{"compound": "MoSeTe", "space_group": "Pnnm", "method": "r2SCAN+D3(BJ)", "electron effective mass [electron masses]": 0.52}
{"compound": "Bi₂Rb₃Cs₃(11-20) surface", "space_group": "P3m1", "system": "12.9 Å film", "method": "r²SCAN", "surface energy [J/m²]": 0.20}
{"compound": "lacunar spinel GaNb₄S₈", "system": "neutral O in an interstitial position, 26-atom cell, from the pure elements", "method": "SevenNet-0 (machine-learned potential)", "remark": "doubtful", "formation energy [eV]": -0.77}
{"compound": "Al₄Ag₃CuO₈", "space_group": "R-3m", "method": "MACE-MPA-0 (machine-learned potential)", "bulk modulus [GPa]": 162}
{"compound": "In₃Pd₁₂W", "space_group": "P4/mmm", "system": "neutral Pd vacancy defect (site 4 of 5), 32-atom cell", "method": "rVV10", "density of states within about 0.4 eV of the Fermi level [states/eV per atom]": 0.559}
{"compound": "CdTe(101) surface", "space_group": "P4₂/mnm", "system": "11.9 Å film", "method": "BLYP", "ionization energy [eV]": 5.14, "experimental value": "CdTe (F-43m): ionisation energy 5.7 eV"}
{"compound": "Ti2WMoC4", "space_group": "R3m", "system": "(11-20) surface, 7.6 Å film", "method": "PBEsol", "remark": "doubtful: the cell isn't fully relaxed", "work function [eV]": 4.20}
{"compound": "Hf3TiIn", "space_group": "Cmcm", "system": "(001) surface, 8.7 Å film", "method": "GAM", "density of states within about 0.2 eV of the Fermi level [states/eV per atom]": 1.166}